We ran DFT (LDA) on Ge2NiF6 (P-3) and found that its net magnetic moment μ is 0.22 μ_B/atom.